Simulation summary

compound & space group & theory & remark & result & experiment \\
\hline
VFeIrPt & Pmmm & LDA (VWN) & doubtful & net moment 0.33 μB/atom & - \\
wurtzite beryllium oxide & - & DFT-r2SCAN & - & lattice constant a 2.694 Å; lattice constant c 4.376 Å; density 3.019 g/cm³; mean distance to the nearest neighbour 1.645 Å; shortest distance from O to its first shell of neighbours 1.645 Å; longest distance from O to its first shell of neighbours 1.653 Å & a = 2.69, c = 4.39 Å (wurtzite, 293 K), density 3000 kg/m³ (300 K) \\